ordered WS1.5Se0.5 (space group P3m1), on the lattice of Ge2S3Se / DFT-LDA / DOS near EF (about ±0.4 eV): 0.486 states/eV per atom
MoNb (space group Cmmm) / PET-OMAD-S (machine-learned potential) (remark: without LO-TO splitting) / ω_max(Γ): 235 cm^-1
tetragonal MgF2, -0.5% biaxial strain in the (001) plane / GGA-PBEsol / calculated band gap: 6.95 eV [measured: unstrained MgF2 (P42/mnm): band gap 12.0 eV]
LaY2LuO6 (space group P3m1), +4.5% uniaxial strain along [0001] / LAK / calculated minimum direct band gap: 4.763 eV
Hf3S4Se2 (space group P3m1) / PET-MAD-S 1.6+D3(BJ) (machine-learned potential) / bulk modulus B: 32 GPa
Ni3Al4 (space group C2/m), +1.2% biaxial strain in the (100) plane / GGA-PBEsol / length of lattice vector a: 11.10 Å / cell parameter along the b axis: 3.887 Å / unit-cell edge length c: 4.809 Å / D_calc: 4.786 g/cc / ⟨dNN⟩: 2.391 Å / shortest center-to-vertex distance in the Ni coordination polyhedron: 2.370 Å
HfSrCl2 (space group P-3m1) / GGA-PBEsol / average volume per atom: 20.5 Å³/atom
AlGaIn2N4 (space group P3m1), at 3 GPa / PET-OMat-S (machine-learned potential) / minimum optical phonon frequency ω_min at the Γ point (imaginary modes negative): 70.22 cm^-1
ordered Sn0.125Si0.875 (space group Amm2) / r²SCAN (remark: without LO-TO splitting) / ω_max(Γ): 495 cm^-1
AlCuC2O6 (space group R-3), -1.5% biaxial strain in the (0001) plane / MACE-MPA-0 (machine-learned potential) / average volume per atom: 9.6 Å³/atom
NiPd3FeMn3 (space group Imm2), -1.5% uniaxial strain along [100] / PET-OMat-S (machine-learned potential) (remark: not the ground state) / E(ε) − E(0): 0.975 meV atom⁻¹ / uniaxial stress σ (positive in tension): -1.420 GPa
C15 Co2Hf / r²SCAN / net spin moment: 0.67 μ_B/atom
ZnMnS2 (space group Cm), -0.75% biaxial strain in the (010) plane / PET-OMat-S (machine-learned potential) / E(ε) − E(0): 0.829 meV atom⁻¹ / average in-plane normal stress (+ tensile, − compressive): -0.822 GPa
β-Cr2N / DFT-LDA / DOS near EF (about ±0.2 eV): 0.983 states/eV per atom
Cu5IrWTi3 (space group Amm2), at 2 GPa / GGA-PBEsol / DOS near EF (about ±0.2 eV): 0.688 states/eV per atom
SnCdO2 (space group P4mm), on the lattice of SnZnO2 / r2SCAN+D3(BJ) (remark: doubtful) / harmonic mean of the directional hole effective masses: 1.802 m₀
Sc8P3I3 (space group C2/m) / SevenNet-0 (machine-learned potential) / average volume per atom: 24.2 Å³/atom
Ni2Pd5Co3 (space group P3m1), +1.5% uniaxial strain along [11-20] / EAM (force field) / average volume per atom: 13.2 Å³/atom
KGe3P3 (space group Pmc21), +2.4% biaxial strain in the (001) plane / PET-MAD-S 1.6+D3(BJ) (machine-learned potential) / average volume per atom: 25.8 Å³/atom
SnSb2O4 (space group R-3m) / PBE+D3(BJ) / density of states at the Fermi energy: 0.171 states/eV per atom
GeTiCSn (space group P3m1) / r2SCAN+rVV10 (remark: doubtful: it includes the strain energy of another functional's geometry) / formation energy from the elements: 0.47 eV per atom
ZnPd2Li (space group Fm-3m) / GGA-PBE / D_calc: 8.534 g/cc / ⟨dNN⟩: 2.622 Å / length of lattice vector a: 6.055 Å / avg. NN distance at the Zn site (8 neighbors): 2.622 Å
AlAgCoTi (space group P4mm) / WC / average volume per atom: 14.1 Å³/atom
Mn4Cr3CdO12 (space group R-3) / PBE+U / length of lattice vector a: 10.52 Å / unit-cell edge length c: 6.569 Å